Crystal & System & Method & Remark & Standard Gibbs energy change at 25 °C [kJ/mol] \\
\hline
aqueous conversion of [Cu(C10H12N2O8)(H2O)]³⁻ (distorted trigonal bipyramidal, singlet, ligand bound by 2 amine N and 2 carboxyl O) to [Cu(C10H12N2O8)]³⁻ (trigonal bipyramidal, singlet, ligand bound by 2 amine N and 3 carboxyl O) & balanced by liquid water; ligand, in any protonation state: ethylenediaminetetraacetate & r2SCAN-D4/SMD//B3LYP-D4 with no outer waters & not checked against measurements & -2.6 \\
the aqueous conversion of [In(C2H3O2)(H2O)5]²⁺ (octahedral, singlet, ligand bound by 1 carboxyl O) to [In(C2H3O2)(H2O)5]²⁺ (pentagonal bipyramidal, singlet, ligand bound by 2 carboxyl O) & ligand, in any protonation state: acetate & r2SCAN-D4/SMD//B3LYP-D4 with no outer waters & not checked against measurements & 0.1 \\
aqueous conversion of [Cu(C3H3O4)(H2O)4]⁺ (square pyramidal, doublet, ligand bound by 1 carboxyl O, protonated at carboxyl O) to [Cu(C3H3O4)(H2O)3]⁺ (square pyramidal, doublet, ligand bound by 2 carboxyl O, protonated at carboxyl O) & balanced by liquid water; ligand, in any protonation state: malonate & ωB97M-V/SMD//B3LYP-D4 with no outer waters & not checked against measurements & -2.3 \\
aqueous-phase transformation of octahedral [GaF4(H2O)2]⁻ (S = 0) into trigonal bipyramidal [GaF4(H2O)]⁻ (S = 0) & stoichiometry completed with H₂O(l) & r2SCAN-D4/SMD//B3LYP-D4 with no outer waters & not checked against measurements & -1.6 \\
aqueous conversion of [Co(HO2)3(H2O)3]⁻ (octahedral, quartet, ligand bound by 3 O, protonated at O ×3) to [Co(HO2)3(H2O)2]⁻ (trigonal bipyramidal, quartet, ligand bound by 3 O, protonated at O ×3) & balanced by liquid water; ligand, in any protonation state: peroxide & PBE0-D3(BJ)/SMD//B3LYP-D4 with no outer waters & not checked against measurements & -22.7 \\
aqueous conversion of [Ce(SO4)(OH)(H2O)6] (dodecahedral, doublet, ligand bound by 1 sulfuryl O) to [Ce(SO4)(OH)(H2O)4] (octahedral, doublet, ligand bound by 1 sulfuryl O) & balanced by liquid water; ligand, in any protonation state: sulfate & ωB97M-V/SMD//B3LYP-D4 with no outer waters & not checked against measurements & 6.0 \\
aqueous conversion of [Co(NH3)2(OH)(H2O)3]⁺ (octahedral, quartet) to [Co(NH3)2(OH)(H2O)]⁺ (tetrahedral, quartet) & stoichiometry completed with H₂O(l) & r2SCAN-D4/SMD//B3LYP-D4 with no outer waters & not checked against measurements & -13.4 \\
aqueous conversion of [TiO(HPO4)(H2O)4] (distorted octahedral, singlet, ligand bound by 1 phosphoryl O, protonated at phosphoryl O) to [Ti(H2PO4)(OH)3(H2O)2] (octahedral, singlet, ligand bound by 1 phosphoryl O, protonated at phosphoryl O ×2) & balanced by liquid water; ligand, in any protonation state: phosphate & LC-ωPBE-D3(BJ)/SMD//B3LYP-D4 with no outer waters & not checked against measurements & 3.4 \\
the aqueous conversion of [Ga(C2H8N2)(H2O)4]³⁺ (octahedral, singlet, ligand bound by 2 amine N) to [Ga(C2H9N2)(OH)(H2O)4]³⁺ (octahedral, singlet, ligand bound by 1 amine N, protonated at amine N) & balanced by liquid water; ligand, in any protonation state: ethylenediamine & ωB97M-V/SMD//B3LYP-D4 with no outer waters & not checked against measurements & 10.3 \\
aqueous conversion of [SrCl(OH)(H2O)5] (distorted pentagonal bipyramidal, singlet) to [SrCl(OH)(H2O)4] (octahedral, singlet) & stoichiometry completed with H₂O(l) & PBE0-D3(BJ)/SMD//B3LYP-D4 with no outer waters & not checked against measurements & 1.1 \\
aqueous conversion of [Cd(H3SiO4)(H2O)5]⁺ (octahedral, singlet, ligand bound by 1 O, protonated at O ×3) to [Cd(H3SiO4)(H2O)4]⁺ (trigonal bipyramidal, singlet, ligand bound by 1 O, protonated at O ×3) & balanced by liquid water; ligand, in any protonation state: silicate & LC-ωPBE-D3(BJ)/SMD//B3LYP-D4 with no outer waters & not checked against measurements & 3.2 \\
aqueous conversion of [MoO3F(H2O)]⁻ (distorted trigonal bipyramidal, singlet) to [MoO3F]⁻ (tetrahedral, singlet) & stoichiometry completed with H₂O(l) & LC-ωPBE-D3(BJ)/SMD//B3LYP-D4 with no outer waters & not checked against measurements & -20.1 \\
aqueous conversion of [Ga(C4H5NO2)(OH)(H2O)4]²⁺ (octahedral, singlet, ligand bound by 1 carbonyl O, protonated at amide N) to [Ga(C4H4NO2)(H2O)5]²⁺ (octahedral, singlet, ligand bound by 1 amide N) & balanced by liquid water; ligand, in any protonation state: succinimidate & r2SCAN-D4/SMD//B3LYP-D4 with no outer waters & not checked against measurements & -12.1 \\
aqueous conversion of [Cd(HPO4)(H2O)5] (distorted octahedral, singlet, ligand bound by 1 phosphoryl O, protonated at phosphoryl O) to [Cd(HPO4)(H2O)6] (capped trigonal prismatic, singlet, ligand bound by 1 phosphoryl OH, protonated at coordinated phosphoryl O) & balanced by liquid water; ligand, in any protonation state: phosphate & PBE0-D3(BJ)/SMD//B3LYP-D4 with no outer waters & not checked against measurements & 17.8 \\
aqueous conversion of [Ti(C7H4O3)(OH)2(H2O)2] (distorted octahedral, singlet, ligand bound by 1 carboxyl O and 1 phenolic O) to [Ti(C7H5O3)(OH)3] (trigonal bipyramidal, singlet, ligand bound by 1 carboxyl O and 1 phenolic O, protonated at carboxyl O) & balanced by liquid water; ligand, in any protonation state: salicylate & LC-ωPBE-D3(BJ)/SMD//B3LYP-D4 with no outer waters & not checked against measurements & 5.7 \\
aqueous conversion of [Cu(NH2OH)2(H2O)]⁺ (T-shaped, singlet, ligand bound by 2 amine N, protonated at O on N ×2) to [Cu(NH2OH)2(H2O)2]⁺ (seesaw, singlet, ligand bound by 2 amine N, protonated at O on N ×2) & balanced by liquid water; ligand, in any protonation state: hydroxylamine & r2SCAN-D4/SMD//B3LYP-D4 with no outer waters & not checked against measurements & 14.8 \\
aqueous conversion of [Co(HO2)(H2O2)(O2)(H2O)3] (octahedral, quintet, ligand bound by 2 O and 1 OH, protonated at O ×2 and coordinated O) to [Co(HO2)3(H2O)3] (octahedral, singlet, ligand bound by 3 O, protonated at O ×3) & balanced by liquid water; ligand, in any protonation state: peroxide & r2SCAN-D4/SMD//B3LYP-D4 with no outer waters & not checked against measurements; a ligand is largely a radical, so the oxidation state is only formal & -36.0 \\
aqueous conversion of [Co(C4H4O4)(H2O)5] (octahedral, quartet, ligand bound by 1 carboxyl O) to [Co(C4H4O4)(H2O)4] (octahedral, quartet, ligand bound by 2 carboxyl O) & balanced by liquid water; ligand, in any protonation state: succinate & PBE0-D3(BJ)/SMD//B3LYP-D4 with no outer waters & not checked against measurements & 10.8 \\
aqueous conversion of [Zn(C4H4O6)(OH)(H2O)3]⁻ (distorted trigonal bipyramidal, singlet, ligand bound by 1 carboxyl O, protonated at alcohol O ×2) to [Zn(C4H4O6)(OH)(H2O)]⁻ (trigonal bipyramidal, singlet, ligand bound by 1 alcohol OH and 2 carboxyl O, protonated at alcohol O and coordinated alcohol O) & balanced by liquid water; ligand, in any protonation state: L-tartrate & LC-ωPBE-D3(BJ)/SMD//B3LYP-D4 with no outer waters & not checked against measurements & -27.4 \\
the aqueous conversion of [In(C2O4)(H2O)4]⁺ (octahedral, singlet, ligand bound by 2 carboxyl O) to [In(C2O4)(H2O)5]⁺ (capped trigonal prismatic, singlet, ligand bound by 2 carboxyl O) & balanced by liquid water; ligand, in any protonation state: oxalate & PBE0-D3(BJ)/SMD//B3LYP-D4 with no outer waters & not checked against measurements & 15.0 \\
aqueous conversion of [Ce(SO4)2(OH)(H2O)5]²⁻ (dodecahedral, doublet, ligand bound by 2 sulfuryl O) to [Ce(SO4)2(OH)(H2O)3]²⁻ (pentagonal bipyramidal, doublet, ligand bound by 3 sulfuryl O) & balanced by liquid water; ligand, in any protonation state: sulfate & PBE0-D3(BJ)/SMD//B3LYP-D4 with no outer waters & not checked against measurements & -16.7 \\
aqueous conversion of [AsO2(HO2)(OH)]⁻ (tetrahedral, singlet, ligand bound by 1 O, protonated at O) to [As(HO2)(OH)5]⁻ (octahedral, singlet, ligand bound by 1 O, protonated at O) & balanced by liquid water; ligand, in any protonation state: peroxide & ωB97M-V/SMD//B3LYP-D4 with no outer waters & not checked against measurements & 28.3 \\
aqueous reaction taking the octahedral singlet complex [AlF3(H2O)3] to the trigonal bipyramidal singlet complex [AlF3(H2O)2] & stoichiometry completed with H₂O(l) & ωB97M-V/SMD//B3LYP-D4 with no outer waters & not checked against measurements & 2.3 \\
aqueous conversion of [Si(H2SiO4)(H3SiO4)(OH)2]⁻ (tetrahedral, singlet, ligand bound by 2 O, protonated at O ×5) to [Si(H3SiO4)2(OH)3]⁻ (trigonal bipyramidal, singlet, ligand bound by 2 O, protonated at O ×6) & balanced by liquid water; ligand, in any protonation state: silicate & PBE0-D3(BJ)/SMD//B3LYP-D4 with no outer waters & not checked against measurements & 38.0 \\
aqueous conversion of [Ta(SO4)2(OH)(H2O)3] (dodecahedral, singlet, ligand bound by 4 sulfuryl O) to [Ta(HSO4)(SO4)(OH)2(H2O)2] (pentagonal bipyramidal, singlet, ligand bound by 3 sulfuryl O, protonated at sulfuryl O) & balanced by liquid water; ligand, in any protonation state: sulfate & ωB97M-V/SMD//B3LYP-D4 with no outer waters & not checked against measurements & 7.5 \\
aqueous conversion of [WO3(H3SiO4)]⁻ (tetrahedral, singlet, ligand bound by 1 O, protonated at O ×3) to [WO2(H3SiO4)(OH)2]⁻ (square pyramidal, singlet, ligand bound by 1 O, protonated at O ×3) & balanced by liquid water; ligand, in any protonation state: silicate & PBE0-D3(BJ)/SMD//B3LYP-D4 with no outer waters & not checked against measurements & 14.3 \\
aqueous conversion of [Sn(NH3)3(H2O)2]²⁺ (roughly square pyramidal, singlet) to [Sn(NH3)3(H2O)]²⁺ (seesaw, singlet) & stoichiometry completed with H₂O(l) & ωB97M-V/SMD//B3LYP-D4 with no outer waters & not checked against measurements & -5.1 \\
aqueous conversion of [Cd(HO2)2(H2O)4] (octahedral, singlet, ligand bound by 2 O, protonated at O ×2) to [Cd(HO2)2(H2O)3] (square pyramidal, singlet, ligand bound by 2 O, protonated at O ×2) & balanced by liquid water; ligand, in any protonation state: peroxide & ωB97M-V/SMD//B3LYP-D4 with no outer waters & not checked against measurements & -4.1 \\
aqueous conversion of [VO(C2H5NO2)(OH)2(H2O)2]⁺ (distorted octahedral, singlet, ligand bound by 1 carboxyl O, protonated at amine N) to [VO(C2H5NO2)(OH)2]⁺ (tetrahedral, singlet, ligand bound by 1 carboxyl O, protonated at amine N) & balanced by liquid water; ligand, in any protonation state: glycinate & LC-ωPBE-D3(BJ)/SMD//B3LYP-D4 with no outer waters & not checked against measurements & -14.3 \\
the aqueous conversion of [NbO(OH)4(H2O)]⁻ (distorted octahedral, singlet) to [NbO(OH)4]⁻ (square pyramidal, singlet) & balanced by liquid water & LC-ωPBE-D3(BJ)/SMD//B3LYP-D4 with no outer waters & not checked against measurements & -6.7 \\
the aqueous conversion of [MoO2(C2H4NO2)(C2H5NO2)(OH)] (distorted octahedral, singlet, ligand bound by 1 amine N and 2 carboxyl O, protonated at amine N) to [MoO2(C2H4NO2)2] (octahedral, singlet, ligand bound by 2 amine N and 2 carboxyl O) & balanced by liquid water; ligand, in any protonation state: glycinate & PBE0-D3(BJ)/SMD//B3LYP-D4 with no outer waters & not checked against measurements & 11.4 \\
aqueous conversion of [Fe(C2H8N2)2(H2O)2]³⁺ (octahedral, doublet, ligand bound by 4 amine N) to [Fe(C2H9N2)2(OH)2(H2O)2]³⁺ (octahedral, sextet, ligand bound by 2 amine N, protonated at amine N ×2) & balanced by liquid water; ligand, in any protonation state: ethylenediamine & LC-ωPBE-D3(BJ)/SMD//B3LYP-D4 with no outer waters & not checked against measurements & 13.5 \\